compound	symmetry	theory	electronic DOS in a window of about ±0.2 eV centered on the Fermi energy [states/eV per atom]	mean magnitude of the group velocity on the Fermi surface [10⁵ m/s]
YAl2	P6/mmm	BLYP	0.461	5.584